First-principles data

Compound  Symmetry  Case  Method  Remark  Formation energy [eV]
ordered AlAs0.5Sb0.5  R-3m, rhombohedral  neutral hydrogen interstitial, 28-atom supercell, elemental reference states  HSE06 hybrid DFT  doubtful: it includes the strain energy of another functional's geometry  0.86
Sc-Pd-In compound ScPd5In4  P4/mmm, tetragonal  neutral indium-on-scandium antisite defect, 40-atom supercell, elemental reference states  r2SCAN meta-GGA  -  0.65
ordered In0.5Al0.5P  Aem2, orthorhombic  neutral phosphorus vacancy (next to 2 Al and 2 In), 32-atom supercell, elemental reference states  HSE06 hybrid DFT  doubtful: it includes the strain energy of another functional's geometry  3.61
ordered W0.5Mo0.5CuAl4  P312, trigonal  neutral molybdenum-on-copper antisite defect (next to 9 Al and 3 W), 36-atom supercell, elemental reference states  r2SCAN meta-GGA  -  -1.65
ordered Cd0.2Hg0.6Zn0.2S  Cm, monoclinic  neutral sulfur vacancy (site 2 of 5), 30-atom supercell, elemental reference states  r2SCAN meta-GGA  -  1.64
thiospinel Sc2MnS4  -  neutral lithium interstitial, 28-atom supercell, elemental reference states  MACE-MPA-0 (machine-learned potential)  not the ground state  -0.67
Sc5Sb4Se  Immm, orthorhombic  neutral antimony-on-scandium antisite defect (site 2 of 3), 30-atom supercell, elemental reference states  DFT (PBEsol)  -  3.17
manganese palladium arsenide (MnPd5As)  P4/mmm, tetragonal  neutral native manganese interstitial, 28-atom supercell, elemental reference states  HSE06 hybrid DFT  doubtful: it includes the strain energy of another functional's geometry  -0.31
Ti-Ni-Zn compound Ti2Ni9Zn  P4/mmm, tetragonal  neutral titanium vacancy, 48-atom supercell, elemental reference states  r2SCAN meta-GGA  doubtful: it includes the strain energy of another functional's geometry  3.50
portlandite (CaH2O2)  -  neutral hydrogen vacancy, 45-atom supercell, elemental reference states  SevenNet-l3i5+D3(BJ) (machine-learned potential)  -  2.57
silver indium nickel fluoride (Ag2InNiF8)  P2/m, monoclinic  neutral indium-on-silver antisite defect, 24-atom supercell, elemental reference states  rVV10  -  -3.79
hafnium niobium vanadium carbide (HfNb2VC4)  I4/mmm, tetragonal  neutral niobium-on-hafnium antisite defect, 32-atom supercell, elemental reference states  DFT-LDA  doubtful: it includes the strain energy of another functional's geometry  1.00